{"formula": "non-crystalline Al2O3 with 7.2 surface OH groups per square nanometer", "case": "reaction [C2H3O2]* + Mo(C6H6)2 → [C2H3O2]Mo(C6H6)* + C6H6 at a full inhibitor layer of acetic acid (bound by AcOH + OH* → C2H3O2* + H2O; 5.4 per nm²), less one molecule per cell,, 10 Pa gas pressure, 1.11 nm² cell", "xc": "transition-state theory on HSE06-D3(BJ)//r²SCAN+rVV10", "remark": "not checked against measurements; a lower path may exist; a structure isn't fully relaxed; from a constrained structure, not a true saddle; one patch of a glass that a learned potential made; the constraint may raise the top; the reference layer relaxed to a lower form; the slab has a lower form; the true top may be higher; with estimated vibrations", "log10 of the net rate per site in s⁻¹, ignoring competing reactions (150 °C)": -23.6, "log10 of the net rate per site in s⁻¹, ignoring competing reactions (250 °C)": -19.3, "log10 of the net rate per site in s⁻¹, ignoring competing reactions (350 °C)": -16.3}
{"formula": "the reaction Me-amd* + CH3CH2OH* → HMe-amd* + CH3CH2O* on Ni(111)", "case": "HMe-amd: N,N'-dimethylacetamidine, Me-amd: N,N'-dimethylacetamidinate", "xc": "rev-vdW-DF2", "remark": "this method missed its lab check", "activation barrier from the separately adsorbed reactants [eV]": 0.19}
{"formula": "carbon at the Σ5 (210)[001] symmetric tilt grain boundary in fcc rhodium", "case": "one impurity atom per 0.81 nm²", "xc": "RPBE", "remark": "only its sign in r2SCAN was checked against measurements", "Rice-Wang change in the work of separation per solute atom (negative if embrittling) (solute at its most stable site on either fracture surface) [eV]": -0.27}
{"formula": "isolated slab with 5 metal-atom layers built from bulk P42/nmc HfO2 in the (101) orientation", "case": "1 O removed from each face of the 45 Å² slab cell with 2 Cl added for each one, indexed using cell edges of 3.6, 3.6 and 5.2 Å", "xc": "r²SCAN+rVV10", "remark": "not checked against measurements; the k-mesh can miss a band edge", "ionisation energy (mean of both faces) [eV]": 7.86, "electron affinity (mean of both faces) [eV]": 3.51, "computed band gap (counting any surface states) [eV]": 4.35}
{"formula": "gaseous SiMe2(NH2)2", "case": "name: diaminodimethylsilane", "xc": "CCSD(T)//ωB97X-D3(BJ)", "remark": "not checked against measurements", "vertical ionization energy [eV]": 9.35, "adiabatic ionization energy [eV]": 8.60}
{"formula": "clean (110)-oriented RuAl surface", "case": "S atom (bonded to 2 O, and to 2 Ru of the surface) of intact adsorbed SO2, coverage = 1.00/nm2", "xc": "RPBE ΔSCF on r²SCAN+rVV10 geometries", "remark": "not checked against measurements", "core-level S 2p3/2 binding-energy shift (relative to S bonded to 2 O in gaseous SO2, after adding the adsorbate-free surface's work function) [eV]": -4.96}
{"formula": "HfB12", "sg": "Fm-3m", "xc": "RPBE//rev-vdW-DF2", "remark": "not checked against measurements", "formation energy [eV/atom]": -0.18}
{"formula": "clean (10-10)-oriented AlN surface", "case": "surface Al atom (bonded to 3 N, and to N of the adsorbate; level with the adsorbate-free surface's top heavy atom) beside intact adsorbed NH3, coverage = 1.08/nm2", "xc": "r²SCAN on r²SCAN+rVV10 geometries", "Bader charge of Al (ground state) [e]": 2.40, "Bader charge of Al (with the core hole, counting its charge) [e]": 2.70}
{"formula": "process SO2F(g) + e⁻ → SOF(g) + O⁺(g) + 2e⁻", "xc": "PBE0-D3(BJ)//ωB97X-D3(BJ)", "remark": "not checked against measurements", "thermochemical threshold energy at 0 K [eV]": 17.51}
{"formula": "CHCHCHCHCH* -> CHCHCCHCH* + H* on δ-Ni2Si(100) with Ni termination, in the b < a < c setting", "xc": "harmonic transition-state theory on rev-vdW-DF2", "remark": "this method missed its lab check on barriers", "log10 of the forward rate constant in s⁻¹ (200 °C)": 5.1, "log10 of the forward rate constant in s⁻¹ (300 °C)": 6.5, "log10 of the forward rate constant in s⁻¹ (400 °C)": 7.5, "log10 of the backward rate constant in s⁻¹ (300 °C, per site at unit coverages)": 5.4}
{"formula": "interstitial oxygen in low-density amorphous InGaZnO4 (4.75 g/cm³)", "case": "at a site where it rests at charge 0 as a peroxide ion, with O bonded to Ga at 1.90 Å, In at 2.28 Å, and O bonded to Zn at 2.15 Å, In at 2.25 Å, In at 2.26 Å", "xc": "hybrid DFT (HSE06)", "remark": "a learned potential made the glass; not checked against measurements, and a related check on crystals missed; the RPA puts such levels lower in energy; one site in one model; includes a lasting rearrangement of the glass", "transition level below conduction band (0/-2) [eV]": 1.12}
{"formula": "pristine Mo(110)", "case": "Mo(CO)6 adsorbed on a full inhibitor layer of trimethylamine (bound by NMe3 → C3H8N* + ½ H2; 3.3 per nm²), 10 Pa gas pressure, 1.54 nm² cell", "xc": "transition-state theory on optB88-vdW//r²SCAN+rVV10", "remark": "not checked against measurements; it binds more strongly between the inhibitors; with estimated vibrations", "log10 of the equilibrium fractional coverage by the intact molecule, ignoring reactions (250 °C)": -6.9}